Computed values

1. CoTiF6 (space group P4/mmm), P4/mmm ordered phase, 67% dissimilar pairs: HSE03 (remark: doubtful: the run may have ended in a false, metastable or unconverged electronic or spin state) net magnetization 0.38 μB/atom